Q: What does r2SCAN give for Ta4FeSi (P4/mcc)?
A: The bulk modulus is 219 GPa.

Task: estimate the r2SCAN+rVV10 result for W3MoSe8 (P-6m2).
Answer: mean electron mass 0.74 m_e

Task: estimate the r2SCAN result for Rh2NbGe (I4/mmm) (remark: metallic, and in good metals electrons carry most of the heat).
Answer: bulk over shear modulus 3.81, longitudinal sound speed 5.48 km/s, transverse sound speed 2.42 km/s, mean sound speed 2.73 km/s, Debye temperature 331 K and minimum lattice thermal conductivity 0.96 W/(m K)

Q: What does HSE06 give for α-MnMoO4?
A: The sizes of the largest moments within atomic spheres (Mn) is 4.18 μB.

Q: What does r2SCAN give for SrAl2SiO6 (C2/c)?
A: The volume is 13.1 Å³/atom.

Task: estimate the r2SCAN result for RbNaAl2Si2 (P4mm).
Answer: energy of formation -0.12 eV/atom

Q: What does r2SCAN give for GaVO4 (I-4)?
A: The energy above hull is 37 meV/atom, the cohesive energy is 5.44 eV/atom and the density is 2.63 g/cm³.

Task: estimate the r2SCAN + SOC result for Mo2Fe3Co (P63/mmc).
Answer: orbital moments (spins along c, Mo) 0.002 μB, orbital moments (spins along c, Fe) 0.050 μB, orbital moments (spins along c, Co) 0.099 μB, orbital moments (spins along a, Mo) 0.005 μB, orbital moments (spins along a, Fe) 0.060 μB and orbital moments (spins along a, Co) 0.085 μB